DFT results

## MnTe (I-4m2), Bi substituting for Te, 1 in 16
PBEsol results
substitution energy: 2.02 eV

## YZnNiGe2 (I-4m2), hafnium incorporated on the yttrium sublattice (HfY), 1 in 5
HSE06 results
substitution energy: 1.73 eV

## Sr3MgN (R-3m), phosphorus incorporated on the nitrogen sublattice (PN), 1 in 7
SevenNet-l3i5 (machine-learned potential) results
substitution energy: -1.21 eV

## SrAuSi (P-3m1), barium incorporated on the strontium sublattice (BaSr), 1 in 18
r2SCAN results
substitution energy: 0.23 eV

## orthorhombic LaInO3 (Pnma), calcium incorporated on the lanthanum sublattice (CaLa), 1 in 8
r2SCAN+rVV10 results
substitution energy: 4.01 eV

## Nb3Rh (Pm-3n), tin incorporated on the rhodium sublattice (SnRh), 1 in 8
PET-MAD-S 1.6 (machine-learned potential) results
substitution energy: 0.54 eV

## monoclinic LaTaO4, tin incorporated on the tantalum sublattice (SnTa), 1 in 4
HSE06 results
remark: doubtful: it includes the strain energy of another functional's geometry
substitution energy: 7.82 eV

## BaSn2O3 (Pca21), N substituting for O (site 2 of 3), 1 in 12
SevenNet-0 (machine-learned potential) results
substitution energy: 3.60 eV

## Nb2AlC MAX phase, gold incorporated on the niobium sublattice (AuNb), 1 in 16
r2SCAN+rVV10 results
substitution energy: 3.12 eV

## Co3Si (I4/mcm), gallium incorporated on the silicon sublattice (GaSi), 1 in 8
r2SCAN results
remark: doubtful
substitution energy: 0.71 eV

## Mg14ZrAl (Amm2), lead incorporated on the magnesium sublattice (PbMg) (site 5 of 7), 1 in 28
HSE06 results
substitution energy: -0.25 eV

## BaHfS3 (Cmmm), iodine incorporated on the sulfur sublattice (IS) (6-fold site), 1 in 18
HSE06 results
substitution energy: 1.51 eV

## Ca4MgAg5 (P4/mmm), indium incorporated on the magnesium sublattice (InMg), 1 in 4
r2SCAN results
substitution energy: -0.02 eV

## FeIr2Pt (I-4m2), ruthenium incorporated on the iron sublattice (RuFe), 1 in 8
PET-OMat-S (machine-learned potential) results
substitution energy: 0.36 eV

## Ga2AlAs3 (R3), cadmium incorporated on the aluminum sublattice (CdAl) (site 2 of 2), 1 in 4
r2SCAN results
substitution energy: 1.62 eV

## AgInTe2 (I-42d), selenium incorporated on the tellurium sublattice (SeTe), 1 in 16
r2SCAN+SOC results
remark: doubtful: it includes the strain energy of another functional's geometry
substitution energy: -0.26 eV